Computed values

We ran GGA-PBEsol on W self-diffusion along the coincidence interface of W(110) with Al-terminated α-Al2O3(0001) (matched at 11:4 surface cells, rotated by 7.1°, Al2O3 strained by 3% and -3.4%) (remark: the same calculation in r2SCAN missed its lab check; an idealized interface; metastable, as the host can rebuild around the defect; the cell's two interfaces act on each other across the thin layer) and found that its formation energy of the W self-interstitial is 0.25 eV.